tetragonal CaMgP (#139)
functional: r2SCAN meta-GGA
atomic volume: 21.2 A^3/atom

hexagonal HfGe2 (#180), (0001) slab, thickness t = 16.3 Å
functional: r2SCAN+SOC
remark: doubtful
electronic density of states near the Fermi level (within about 0.2 eV): 0.437 states/eV per atom

BaMgO2 (Pnma), (010) surface, 8.7 Å film
functional: BEEF-vdW
remark: doubtful: it includes the strain energy of another functional's geometry
E_surf: 1.19 J/m²

tetragonal BaGaAlS4 (#125)
functional: r2SCAN meta-GGA
elastic stiffness coefficient c33: 102.0 GPa
elastic stiffness coefficient c44: 18.01 GPa
Poisson's ratio (Voigt–Reuss–Hill average): 0.259
polycrystalline longitudinal sound velocity: 4.327 km s⁻¹
polycrystalline transverse sound velocity: 2.468 km s⁻¹
θD from the mean sound velocity: 276.0 K